At the r2SCAN level, AuEuGa in Pnma, no. 62 shows a modulus of rigidity (G) of 26.2 GPa and a Young's modulus E of 69 GPa.
At the r²SCAN+U level, AsCaFeO$_5$ in P$\bar{1}$, no. 2 shows a modulus of rigidity (G) of 52 GPa and a Young's modulus E of 134 GPa.